Simulation summary

| formula | space group | case | functional | remark | result |
|---|---|---|---|---|---|
| Ca1 Co4 Si4 Zr1 | C2/m, monoclinic | - | PET-OMat-S (machine-learned potential) | without LO-TO splitting | highest-frequency Γ mode without LO–TO splitting 438 cm-1 |
| Cu1 In2 Li1 Se4 | I-4, tetragonal | (001) plane strained biaxially by -0.5% | GGA-PBEsol | - | directional harmonic mean hole mass ⟨1/m$_h$*⟩⁻¹ 0.206 m₀; elastic strain energy 0.260 meV atom⁻¹; ⟨σ$_∥$⟩ (tension positive) -0.253 GPa |
| As2 Ga4 In1 P3 | R3m, rhombohedral | - | GGA-PBEsol | - | formation energy per atom -0.3 eV atom⁻¹ |
| Cd3ZnSe4 | Cm | - | MACE-MPA-0 (machine-learned potential) | without LO-TO splitting | highest-frequency Γ mode without LO–TO splitting 189 cm-1 |
| CaCd2ZnO4 | P3m1 | - | SevenNet-l3i5 (machine-learned potential) | - | V/N 16 Å³/atom |
| O5 V1 W1 | Pmn2$_1$, orthorhombic | (001) plane strained biaxially by -2.4% | r²SCAN | - | longest W–neighbour distance in the first coordination sphere 2.049 Å; out-of-plane strain normal to (001) 2.078 % |
| Mo2 S3 Se1 | P2$_1$/m, monoclinic | under uniaxial strain of +1% in the [010] direction | GFN1-xTB (tight binding) | doubtful: it relaxed to a cell whose proportions differ from the given one's by over 8% | V/N 19 Å³/atom |
| Ba2 O6 Ru1 Sn1 | P4/mmm, tetragonal | - | LDA | doubtful: it includes the strain energy of another functional's geometry | formation energy per atom -2.4 eV atom⁻¹ |